Calculated properties

Crystal  Space group  System  measured  Method  Remark  Result
rhombohedral BiAlO₃  -  vanadium incorporated on the Bi sublattice, substitution level 1/8  -  HSE06  doubtful  computed largest energy gap near the Fermi level 3.073 eV
ScIn2AlN4  P2/m  neutral Sc-on-In antisite (site 1 of 2), 32-atom cell, from the pure elements  -  HSE06  doubtful: it includes the strain energy of another functional's geometry  formation enthalpy -4.75 eV
Chevrel-phase Mo₃Se₄  -  Te_Se (3-fold site), substitution level 1/16  undoped Mo3Se4 (Chevrel phase, R-3): band gap = 0 eV (a metal, no gap)  HSE06  -  computed largest energy gap near the Fermi level 1.431 eV; computed electronic gap between occupied and empty levels 0.115 eV
TlSe-type InGaTe₂  No. 140  (100) surface plane, 16.5 Å slab  -  TM  -  ionisation energy 4.99 eV
Hf₂CN₄  No. 164  (10-11) surface plane, 5.7 Å slab  -  HSE06  -  ionisation energy 6.28 eV
CsRbLa₂O₄  No. 187  Sr_La, substitution level 1/8  -  DSH  -  computed largest energy gap near the Fermi level 4.153 eV; total spin moment m_s of the cell 1 μB; max. atomic spin moment m_s 0.206 μB
YbCuAs2  P4/nmm  (100) surface, 3.9 Å film  -  HSEsol  -  work function φ 4.83 eV
Mn₃Fe  -  (0001) surface slab, ~12 Å slab cut parallel to the {0001} planes of the hexagonal parent structure  -  HSE06  -  work function φ 5.02 eV
MgTi₂Pt₂  No. 127  -  -  r²SCAN+SOC  -  D(E) averaged from about 0.2 eV below to about 0.2 eV above E_F 0.502 states/eV per atom
Cu₂CdGeS₃Se  No. 8  (010) surface plane, 11.7 Å slab  -  HSE06  -  computed energy band gap 2.01 eV
Zr3Ti5PN7  P1  close pair  -  HSE06  -  D(E) averaged from about 0.4 eV below to about 0.4 eV above E_F 0.347 states/eV per atom
Pt₅SnSb  No. 123  Bi_Sb, substitution level 1/4  -  HISS  -  D(E) averaged from about 0.4 eV below to about 0.4 eV above E_F 0.293 states/eV per atom
wakefieldite (YVO₄)  -  -  band gap = 3.5 eV  GW (G0W0@r²SCAN)  -  computed largest energy gap near the Fermi level 5.331 eV; computed electronic gap between occupied and empty levels 5.331 eV
La₃Co₃Sb  No. 176  Pb_Sb, substitution level 1/4  -  PBEsol  -  D(E) averaged from about 0.4 eV below to about 0.4 eV above E_F 1.217 states/eV per atom; spin polarisation near the Fermi level -39.51 %; total spin moment m_s of the cell 8.469 μB; max. atomic spin moment m_s 1.016 μB
Ag₂HgO₄  No. 88  neutral V_O, 28-atom supercell  -  optB88-vdW  -  computed electronic gap between occupied and empty levels 0.124 eV
GdS2  P21/c  (001) surface, 11.6 Å film  -  r2SCAN  -  computed energy band gap 1.64 eV
Ca₅Zn₄Ge  -  (110) surface slab, thickness t ≈ 10 Å (ordered-cell indices), Sr substitution at the outermost Ca sites  -  mBEEF  -  work function φ 2.79 eV
Sr₂PtNi₃Ge₄  No. 115  -  -  PBEsol  -  D(E) averaged from about 0.4 eV below to about 0.4 eV above E_F 0.568 states/eV per atom
Pb₃Zn₂S₂Te₃  No. 8  -  -  PBEsol  -  computed energy band gap 0.51 eV
CeO₂  -  (111) surface slab, ~9 Å thick, outermost O replaced by S  -  HSE06  -  ionisation energy 8.31 eV
Y₆RuI₁₀  No. 2  neutral Ru_I (site 2 of 5), 34-atom supercell  -  r²SCAN50  doubtful  computed largest energy gap near the Fermi level 2.360 eV; computed electronic gap between occupied and empty levels 2.360 eV
W₂TiHf₂N₅  No. 44  -  -  PBEsol  -  formation energy from the elements -1.22 eV/atom
Mg₂ScNi₉  No. 166  -  -  r2SCAN  -  a 4.737 Å; lattice parameter c 23.38 Å
AlSe  No. 186  2D slab, 2 layers thick  -  BLYP+D3(BJ)  -  cleaving energy 0.56 J m⁻²
fergusonite GdNbO₄  -  Au_Nb, substitution level 1/4  -  MACE-MPA-0 (machine-learned potential)  -  substitutional energy 11.49 eV
MnWO₄  No. 63  neutral V_Mn, 36-atom supercell  -  PBEsol  not the ground state  computed largest energy gap near the Fermi level 0.495 eV; computed electronic gap between occupied and empty levels 0.000 eV
ScAg₃As₂O₈  No. 12  N_O (site 1 of 3), substitution level 1/16  -  LDA  doubtful  computed largest energy gap near the Fermi level 0.441 eV
Ni₄Zn  No. 166  (10-11) surface plane, 4.3 Å slab  -  PBEsol  -  net spin moment 0.39 μB per atom
Sr₈Ca  No. 139  (001) surface plane, 5.9 Å slab  -  HISS  -  work function φ 2.44 eV
MoCo2  Cmcm  (001) surface, 4.1 Å film  -  HSE06  -  D(E) averaged from about 0.2 eV below to about 0.2 eV above E_F 0.514 states/eV per atom; spin polarisation near the Fermi level -10.01 %; max. atomic spin moment m_s 2.007 μB
AuCu₃In  No. 74  -  -  PBEsol  -  mean atomic volume 14.4 Å³ per atom
Cd₅S₂Se₂Te  No. 8  -  -  PET-OMAD-S (machine-learned potential)  -  B_0 51 GPa